Calculated properties

With DFT-LDA, we obtain for MnWC2 (P6_3/mmc, No. 194) a volume of 9.0 A^3/atom.
With PET-OMAD-S (machine-learned potential), we obtain for Cu2CdGeTe4 (I-42m) a volume of 28.1 A^3/atom.
With r²SCAN, we obtain for cubic perovskite SrTaO3 ((110) plane strained biaxially by +3%) a volume of 13.5 A^3/atom.
Calculations on SrCa3Cu4 (P3m1) (-1% uniaxial strain along [1-100]) with r²SCAN yield a volume of 27.5 A^3/atom.